{"compound": "(010) Ca3Ni2Ga3 surface", "space_group": "No. 12", "system": "film 10.2 angstroms in thickness", "method": "r²SCAN", "remark": "doubtful", "density of states N(E) averaged over approximately E_F ± 0.2 eV [states/eV per atom]": 0.485}
{"compound": "ScCuIn", "space_group": "No. 194", "method": "HSE06", "density of states N(E) averaged over approximately E_F ± 0.2 eV [states/eV per atom]": 0.511}
{"compound": "(110) Zr3Pd2In surface", "space_group": "No. 123", "system": "film 6.6 angstroms in thickness", "method": "r²SCAN+rVV10", "density of states N(E) averaged over approximately E_F ± 0.2 eV [states/eV per atom]": 0.890}
{"compound": "Pu2Pd2In", "space_group": "No. 127", "method": "PBEsol+SOC", "remark": "not the ground state", "density of states N(E) averaged over approximately E_F ± 0.2 eV [states/eV per atom]": 2.781, "maximum local spin moment [Bohr magnetons]": 4.685, "largest magnitude of the atomic orbital moment μ_L [Bohr magnetons]": 2.697}
{"compound": "Co2Ag", "space_group": "P-3m1", "system": "(10-10) surface, 4.5 Å film", "method": "PBEsol", "density of states N(E) averaged over approximately E_F ± 0.2 eV [states/eV per atom]": 0.999, "spin polarization P close to the Fermi level [%]": -69.40, "maximum local spin moment [Bohr magnetons]": 1.789}
{"compound": "(110) SrGaBi surface", "space_group": "No. 62", "system": "film 8.4 angstroms in thickness", "method": "r²SCAN", "density of states N(E) averaged over approximately E_F ± 0.2 eV [states/eV per atom]": 0.201}
{"compound": "SrPd2InSn", "system": "(100)-oriented film, thickness: approx. 9 Å, indexing: ordered cell, substitution: Ge for outermost Sn", "method": "HSE06", "density of states N(E) averaged over approximately E_F ± 0.2 eV [states/eV per atom]": 0.486}
{"compound": "(010) Mg2ZrIr3 surface", "space_group": "No. 65", "system": "film 20.1 angstroms in thickness", "method": "r²SCAN+SOC", "density of states N(E) averaged over approximately E_F ± 0.2 eV [states/eV per atom]": 0.415}
{"compound": "Ni3Cu", "space_group": "Imm2", "system": "(100) surface, 6.1 Å film", "method": "HSE06", "density of states N(E) averaged over approximately E_F ± 0.2 eV [states/eV per atom]": 0.193, "spin polarization P close to the Fermi level [%]": 17.74, "maximum local spin moment [Bohr magnetons]": 1.028}
{"compound": "(10-10) Mg5Bi surface", "space_group": "No. 189", "system": "film 14.4 angstroms in thickness", "method": "HSE06", "density of states N(E) averaged over approximately E_F ± 0.2 eV [states/eV per atom]": 0.410}
{"compound": "Sc3IrGa2Al3", "space_group": "P-62m", "system": "(10-10) surface, 5.7 Å film", "method": "HSE06", "density of states N(E) averaged over approximately E_F ± 0.2 eV [states/eV per atom]": 0.885}
{"compound": "ScNi2Al", "space_group": "No. 225", "method": "r²SCAN", "density of states N(E) averaged over approximately E_F ± 0.2 eV [states/eV per atom]": 0.555, "Fermi-surface average of v_F [10⁵ m/s]": 5.127}